First-principles data

Calculations on Ba3In2O6 [#139] (-2.4% biaxial strain in the (100) plane, other dimensions held) with PBEsol (remark: doubtful) yield a shortest distance from Ba to its first shell of neighbours of 2.505 Å.

Calculations on BaCaMg4As4 [#10] with PBEsol yield a shortest distance from Ba to its first shell of neighbours of 3.209 Å and a longest distance from Ba to its first shell of neighbours of 3.237 Å.

Calculations on Ba2HfO4 [#139] (at 12 GPa) with PBE (remark: doubtful) yield a shortest distance from Ba to its first shell of neighbours of 2.554 Å.

Calculations on BST50 [#8] with PBEsol yield a shortest distance from Ba to its first shell of neighbours of 2.754 Å and a longest distance from Ba to its first shell of neighbours of 2.896 Å.

Calculations on barium hexafluorostannate [#148] with r2SCAN (remark: doubtful) yield a shortest distance from Ba to its first shell of neighbours of 2.787 Å.

Calculations on Ba2HgZnO4 [#3] with PBE yield a shortest distance from Ba to its first shell of neighbours of 2.611 Å and a longest distance from Ba to its first shell of neighbours of 2.769 Å.

Calculations on Ba2LaNbO6 [#12] with PBEsol yield a shortest distance from Ba to its first shell of neighbours of 2.689 Å and a longest distance from Ba to its first shell of neighbours of 2.810 Å.

Calculations on BaSrSi4 [#10] with PBEsol yield a shortest distance from Ba to its first shell of neighbours of 3.193 Å and a longest distance from Ba to its first shell of neighbours of 3.255 Å.

With PBE, we obtain for BaNaAgSnSe4 [#5] a shortest distance from Ba to its first shell of neighbours of 3.481 Å and a longest distance from Ba to its first shell of neighbours of 3.530 Å.